DFT results

## amorphous SiO2 with 4.1 OH per 100 Å² of surface, reaction C3H9Si* + H2 → C3H10Si + H* at a full inhibitor layer of hexamethyldisilazane (bound by SiMe3(NHSiMe3) + H* → SiC3H9* + SiC3H11N; 2.8 per nm²), 10 Pa gas pressure, 1.45 nm² cell
transition-state theory on r2SCAN+rVV10 results
remark: this method missed its lab check on layers' densities and losses; one patch of a glass that a learned potential made; the loss may only thin the layer; the slab has a lower form
log₁₀ of the net reaction rate per surface site (s⁻¹) at 150 °C, side reactions ignored: -26.8
log₁₀ of the net reaction rate per surface site (s⁻¹) at 250 °C, side reactions ignored: -21.1
log₁₀ of the net reaction rate per surface site (s⁻¹) at 350 °C, side reactions ignored: -17.2
log₁₀ of the net reaction rate per surface site (s⁻¹) at 450 °C, side reactions ignored: -14.4

## amorphous Si3N4 film surface with NH2 and NH site densities of 4.3 and 4.3 nm⁻², respectively, reaction C2H2N3* + H* → triazole at a full inhibitor layer of 1,2,4-triazole (bound by triazole + NH2* → C2H2N3* + NH3; 3.4 per nm²), simulation cell cross-section 1.16 nm²
transition-state theory on ωB97M-V//r2SCAN+rVV10 results
remark: r2SCAN+rVV10 missed its lab check on layers' densities and losses; a higher saddle may lie on the way; its edge-sharing tetrahedra may be unusually reactive; one patch of a glass that a learned potential made; the loss may only thin the layer; the slab has a lower form
log₁₀ of the net reaction rate per surface site (s⁻¹) at 150 °C, side reactions ignored: -27.0
log₁₀ of the net reaction rate per surface site (s⁻¹) at 250 °C, side reactions ignored: -18.4
log₁₀ of the net reaction rate per surface site (s⁻¹) at 350 °C, side reactions ignored: -12.7
log₁₀ of the net reaction rate per surface site (s⁻¹) at 450 °C, side reactions ignored: -8.5